Computed values

α-cristobalite SiO2(101) with 4.9 single silanols per nm², Fe atom (in C8H17FeN2; bonded to 2 N, and to 2 O of the surface) of the adsorbed product of the step O-H* + Fe(iPr-amd)2 → O-Fe(iPr-amd)* + HiPr-amd (iPr-amd = N,N'-diisopropylacetamidinato), coverage 0.61 per nm² / PBEsol ΔSCF on r2SCAN+rVV10 geometries (remark: its lab check passed, but had no case like this; its calibration, in a metal, may not carry over; the product may have lower forms; less sure, as electrons probably drifted into a level that the hole pulls down; about the mean of a spin-split line; functionals disagree widely; less sure for a transition metal in a compound) / E$_B$(Fe 2p3/2) (adsorbate-free surface E$_{vac}$ = 0, calibrated to one experimental line) 714.03 eV